Within ωB97X-D3(BJ), the gas-phase proton-transfer reaction WO2(NH2)Cl + NH3 → WO2(NH2)2 + HCl is found to have a new W–N bond length in the first product of 1.95 Å, a Mayer's bond order for the new tungsten-nitrogen bond in the first-listed product of 1.13, a Hirshfeld charge q(W) in the first product of 0.82 e, a length of the newly formed H–Cl bond in the second product of 1.28 Å and a Mayer bond index for the H-Cl bond formed in the second product of 0.99.